Computed values

| formula | space group | system | method | result |
|---|---|---|---|---|
| Nb6MoMn (101) | I4/mmm, No. 139 | half a layer of Mn termination above Nb | DFT-r2SCAN | local moment on the manganese atoms nearest the surface 4.03 μB |
| CdI2-type titanium dichloride (11-21) | - | Cl termination above Ti | r2SCAN+U+rVV10 | local moment on the titanium atoms nearest the surface 1.50 μB |